SevenNet-l3i5 (machine-learned potential) run on SnGeSi2O8 [Imm2, no. 44], +2.4% biaxial strain in the (100) plane finished: average volume per atom = 9.9 Å3/atom